{"compound": "Au₂ZnGa", "space_group": "C2/c", "method": "r²SCAN", "calculated band gap with spin-orbit coupling [eV]": 0.00}
{"compound": "MgAg₃Ga₇", "space_group": "P3m1", "method": "r²SCAN", "states at the Fermi level per eV per atom of its element (Ag 4d)": 0.053, "states at the Fermi level per eV per atom of its element (Ga 4s)": 0.094, "states at the Fermi level per eV per atom of its element (Ga 4p)": 0.34}
{"compound": "Sc5Pt2", "space_group": "Ibam", "method": "r²SCAN", "states at the Fermi level per eV per atom of its element (Sc 3d)": 0.91, "states at the Fermi level per eV per atom of its element (Pt 5d)": 0.13}
{"compound": "Sr₂Ca₃Mg₃", "space_group": "Immm", "method": "r²SCAN", "states at the Fermi level [per eV per atom]": 0.73}
{"compound": "Ba₂ScPd₃Sb₄", "space_group": "P-4m2", "system": "121Sb Mössbauer spectrum", "method": "r²SCAN+rVV10", "mean isomer shift against InSb [mm/s]": 0.54}
{"compound": "Y₃Mg₂Au₃Sn", "space_group": "Amm2", "method": "r²SCAN", "permittivity at 633 nm (ε1)": -3.9, "permittivity at 633 nm (ε2)": 19}
{"compound": "CaSc₄Pd₅", "space_group": "P4/mmm", "method": "r²SCAN", "bulk modulus [GPa]": 100}
{"compound": "Y₂NiAuAl₆", "space_group": "P4mm", "method": "r²SCAN", "absorption of a small sphere in water (400 to 700 nm) [μm²/μm³]": 14, "absorption of a small sphere in water (700 to 1350 nm) [μm²/μm³]": 5.2}